First-principles data

Within r2SCAN meta-GGA, Ag2Te (Pmmn) is found to have a sunlight absorbed by an opaque piece of 62 %, a daylight through a 10 nm film of 35 %, a width of hyperbolic range of 0.00 eV and a mean interband ε2 from 800 to 2500 nm of 4.7. Within r2SCAN meta-GGA, Ti3Ru4Si (R-3m) is found to have a sunlight absorbed by an opaque piece of 42 %, a daylight through a 10 nm film of 10 %, a width of hyperbolic range of 0.00 eV and a mean interband ε2 from 800 to 2500 nm of 8.4. tetragonal Bi5YLa4 (I4/m, #87) was studied in r2SCAN+rVV10, where its sunlight absorbed by an opaque piece equals 60 %, its daylight through a 10 nm film equals 35 %, its width of hyperbolic range equals 0.00 eV and its mean interband ε2 from 800 to 2500 nm equals 11. Within r2SCAN meta-GGA, monoclinic NiTaCsS3 (P2_1/m, #11) is found to have a sunlight absorbed by an opaque piece of 72 %, a daylight through a 10 nm film of 55 %, a width of hyperbolic range of 0.26 eV and a mean interband ε2 from 800 to 2500 nm of 4.2. orthorhombic CdYbBaSbP (Cmc2_1, #36) was studied in r2SCAN+rVV10, where its sunlight absorbed by an opaque piece equals 66 %, its daylight through a 10 nm film equals 42 %, its width of hyperbolic range equals 0.00 eV and its mean interband ε2 from 800 to 2500 nm equals 4.8. Within r2SCAN meta-GGA, rhombohedral Sc2H4S (R-3m, #166) is found to have a sunlight absorbed by an opaque piece of 71 %, a daylight through a 10 nm film of 61 %, a width of hyperbolic range of 0.00 eV and a mean interband ε2 from 800 to 2500 nm of 4.8. Nd2BiN (P4/nmm) was studied in r2SCAN+rVV10, where its sunlight absorbed by an opaque piece equals 62 %, its daylight through a 10 nm film equals 36 %, its width of hyperbolic range equals 0.00 eV and its mean interband ε2 from 800 to 2500 nm equals 9.5. Within r2SCAN meta-GGA, cubic CoMnCrSi (F-43m, #216) is found to have a sunlight absorbed by an opaque piece of 46 %, a daylight through a 10 nm film of 16 % and a mean interband ε2 from 800 to 2500 nm of 28. Within r2SCAN meta-GGA, RbAcPd6O8 (Pm-3) is found to have a sunlight absorbed by an opaque piece of 60 %, a daylight through a 10 nm film of 45 % and a mean interband ε2 from 800 to 2500 nm of 14. Within r2SCAN+rVV10, Ag2CdSnS4 (Pm) is found to have a sunlight absorbed by an opaque piece of 78 %, a daylight through a 10 nm film of 72 %, a width of hyperbolic range of 0.00 eV and a mean interband ε2 from 800 to 2500 nm of 2.0. orthorhombic ZnCsSbTe3 (Cmcm, #63) was studied in r2SCAN+rVV10, where its sunlight absorbed by an opaque piece equals 60 %, its daylight through a 10 nm film equals 35 %, its width of hyperbolic range equals 0.00 eV and its mean interband ε2 from 800 to 2500 nm equals 8.0. rhombohedral Ag2SrLi2Sb2 (R-3m, #166) was studied in r2SCAN meta-GGA, where its sunlight absorbed by an opaque piece equals 60 %, its daylight through a 10 nm film equals 26 %, its width of hyperbolic range equals 0.00 eV and its mean interband ε2 from 800 to 2500 nm equals 1.2. Within r2SCAN meta-GGA, orthorhombic SnBa2N2 (Cmce, #64) is found to have a sunlight absorbed by an opaque piece of 71 %, a daylight through a 10 nm film of 60 %, a width of hyperbolic range of 0.66 eV and a mean interband ε2 from 800 to 2500 nm of 2.4. Y4Sn3 (I-43d) was studied in r2SCAN meta-GGA, where its sunlight absorbed by an opaque piece equals 50 %, its daylight through a 10 nm film equals 32 % and its mean interband ε2 from 800 to 2500 nm equals 28.